Simulation summary

| compound | space group | system | method | surface formation energy [J/m²] |
|---|---|---|---|---|
| HfCuGe | Pnma | (210) surface plane, Ge termination above Hf | r2SCAN meta-GGA | 1.6 |
| PbSe2 (lead diselenide) | I4/mcm | (112) surface plane, Se termination above Pb2Se2 | r²SCAN+rVV10 | 0.4 |
| Ba8RhPtAu2 | P2/m | (001) surface plane, half a layer of Au termination above 2 Ba | r2SCAN meta-GGA | 0.5 |
| SrGa2(P2O7)2 | P-1 | (001) surface, ending in half a plane of SrGa over O | r2SCAN meta-GGA | 1.2 |
| Ba2CaB6O12 | R-3c | (0001) surface, ending in Ba over B3O6 | r2SCAN meta-GGA | 0.5 |
| La2Si2O7 | C2/m | (110) surface, ending in 2 O over La | r2SCAN meta-GGA | 0.9 |
| C7H3AgN2O6 | P21/c | (001) surface plane, O termination above Ag | r²SCAN+rVV10 | 0.4 |
| L12 TiRh3 | - | (111) surface plane, TiRh3 termination above TiRh3 | r2SCAN meta-GGA | 2.3 |
| SrRuO3 (SRO) | R-3c | (10-11) surface plane, half a layer of SrO termination above O | r2SCAN meta-GGA | 1.6 |
| Co23B6 | Fm-3m | (111) surface, ending in 3 Co over 3 Co and 3 B | r2SCAN meta-GGA | 2.4 |
| BaY2S4 | Pnma | (001) surface plane, S termination above BaS | r²SCAN+rVV10 | 0.8 |
| MoTe2O7 | P21/c | (011) surface plane, half a layer of O termination above Te | r2SCAN meta-GGA | 0.4 |
| HfWSi | Pnma | (101) surface plane, HfSi termination above Hf | r2SCAN meta-GGA | 2.6 |
| BaMgMnF7 | P21/c | (12-1) surface plane, 4 F termination above F | r²SCAN+U | 0.5 |
| La3PdAl3Ge2 | P-62m | (10-10) surface plane, La termination above Ge | r2SCAN meta-GGA | 0.9 |
| ScZrAu2Ga2 | P-6m2 | (0001) surface, ending in half a plane of Sc over Au | r2SCAN meta-GGA | 1.4 |